First-principles data

Li2CdPb (Fm-3m) by PBEsol + Boltzmann transport with electron-phonon scattering (remark: the same calculation in r2SCAN missed its lab check) => resistivity due to electron-phonon scattering at 295 K 15.4 μΩ·cm, carrier mean free path of the electrons at 295 K, as the ρλ product over the electron-phonon resistivity 7.14 nm
B2 OsAl by PBEsol + Boltzmann transport with electron-phonon scattering (remark: the same calculation in r2SCAN missed its lab check) => resistivity due to electron-phonon scattering at 295 K 6.19 μΩ·cm, carrier mean free path of the electrons at 295 K, as the ρλ product over the electron-phonon resistivity 8.91 nm